| Crystal | System | Functional | Remark | Atomic s spin population ρ_s in the PAW sphere [electrons] |
|---|---|---|---|---|
| amorphous InGaZnO₄ with a low mass density of 5.24 g cm⁻³ | H atom (neighbours Zn at 1.74 Å (which has 3 O), In at 1.94 Å (3 O); nearest O at 3.05 and 3.08 Å) at an O vacancy holding one H (charge 0; as H on metal; the missing O was bonded to 2 In and 2 Zn; nearest metals In at 1.8 Å, In at 2.2 Å, Zn at 2.3 Å, Zn at 2.5 Å and Ga at 4.0 Å) | HSE06 on r²SCAN geometries | a learned potential made the glass; this form is never the stable one in HSE06 | 0.036 |